{"formula": "In3VO4", "sg": "Imm2", "xc": "LDA", "remark": "doubtful", "mean electron effective mass [electron masses]": 0.54}
{"formula": "Pb2Sn2Se3Te", "sg": "Cm", "xc": "vdW-DF2", "remark": "doubtful", "mean electron effective mass [electron masses]": 0.19}
{"formula": "ZrGe3Si2N8", "sg": "R-3m", "xc": "PBEsol", "mean electron effective mass [electron masses]": 0.34}
{"formula": "La4TeSe3S2", "sg": "Pm", "xc": "HSE06+D3(BJ)", "mean electron effective mass [electron masses]": 0.61}